DFT results

isolated slab with 8 metal-atom layers built from bulk antipolar Pbca ZrO2 in the (011) orientation, indexed in a 10.1 × 5.3 × 5.1 Å basis, double-sided H2O adsorption, 3 per side per 74 Å² cell
functional: r²SCAN+rVV10
remark: not checked against measurements; sensitive to the arrangement of H
relaxation of the metal-layer spacing d_1,2 compared with the bulk crystal (first layer on the side with the higher vacuum energy level): -4.1 %
relaxation of the metal-layer spacing d_2,3 compared with the bulk crystal (first layer on the side with the higher vacuum energy level): 2.2 %
relaxation of the metal-layer spacing d_3,4 compared with the bulk crystal (first layer on the side with the higher vacuum energy level): -0.8 %
relaxation of the metal-layer spacing d_4,5 compared with the bulk crystal (first layer on the side with the higher vacuum energy level): 0.7 %
relaxation of the metal-layer spacing d_5,6 compared with the bulk crystal (first layer on the side with the higher vacuum energy level): -0.7 %
relaxation of the metal-layer spacing d_6,7 compared with the bulk crystal (first layer on the side with the higher vacuum energy level): 2.2 %

free-standing (110) slab of polar orthorhombic (Pca21) Hf0.5Zr0.5O2 with 8 cation layers, polarization along the c axis, alternating Hf/Zr layers, coverage of 1 HF per 37 Å² on each surface
functional: r²SCAN+rVV10
remark: not checked against measurements
bulk-referenced out-of-plane strain between cation planes 1 and 2 (labeled from the surface, two-face average): -7.5 %
bulk-referenced out-of-plane strain between cation planes 2 and 3 (labeled from the surface, two-face average): 3.3 %
bulk-referenced out-of-plane strain between cation planes 3 and 4 (labeled from the surface, two-face average): -1.8 %
bulk-referenced out-of-plane strain between cation planes 4 and 5 (labeled from the surface, two-face average): 1.0 %

a free-standing (-111) film of 5 cation layers cut from monoclinic (P21/c) HfO2, with 2 × (O replaced by NH) on each face per 44 Å² cell
functional: r²SCAN+rVV10
remark: not checked against measurements
bulk-referenced out-of-plane strain between cation planes 1 and 2 (labeled from the surface, two-face average): -1.0 %
bulk-referenced out-of-plane strain between cation planes 2 and 3 (labeled from the surface, two-face average): 0.4 %